First-principles data

Calculations on IrO(MeCp) adsorbed on Ir(100) with r2SCAN+rVV10//rev-vdW-DF2 (remark: the same calculation in rev-vdW-DF2 missed its lab check; an adsorbate's ring lies on the surface, and has nearly left its metal) yield a formation energy referenced to solid Ir and gas-phase CH₄, H₂O and H₂ of 5.46 eV.